First-principles data

We ran transition-state theory on HSE06-D3(BJ)//r2SCAN+rVV10 on the reaction O-H* + GeCl4 → O-GeCl3* + HCl (first ligand exchange) on α-cristobalite SiO2(101) with 4.9 single silanols per nm² (1.63 nm² cell) (remark: r2SCAN+rVV10 missed its lab check on barriers; a higher saddle may lie on the way) and found that its log10 of the rate of crossing the barrier in s⁻¹ (from the gas at 1 Torr, per free site, 100 °C) is -4.2, its log10 of the rate of crossing the barrier in s⁻¹ (from the gas at 1 Torr, per free site, 200 °C) is -3.2, its log10 of the rate of crossing the barrier in s⁻¹ (from the gas at 1 Torr, per free site, 300 °C) is -2.5, its log10 of the rate of crossing the barrier in s⁻¹ (from the gas at 1 Torr, per free site, 400 °C) is -2.0, its log10 of the rate constant of crossing the barrier in s⁻¹ (from the adsorbed state, 100 °C) is 0.8 and its log10 of the rate constant of crossing the barrier in s⁻¹ (from the adsorbed state, 200 °C) is 3.1.
We ran transition-state theory on RPBE//r2SCAN+rVV10 on the reaction SiH2Cl2(g) → SiHCl2* + H* (dissociative adsorption) at the two atoms of one dimer (bare Ge and bare Ge) on clean 2×1-reconstructed Si(001) with two top layers of Ge (2.36 nm² surface cell) (remark: r2SCAN+rVV10 missed its lab check on barriers) and found that its log10 of the rate of crossing the barrier in s⁻¹ (from the gas at 1 Torr, per free site, 400 °C) is -5.7, its log10 of the rate of crossing the barrier in s⁻¹ (from the gas at 1 Torr, per free site, 600 °C) is -4.1, its log10 of the rate of crossing the barrier in s⁻¹ (from the gas at 1 Torr, per free site, 800 °C) is -3.0 and its log10 of the rate of crossing the barrier in s⁻¹ (from the gas at 1 Torr, per free site, 1000 °C) is -2.2.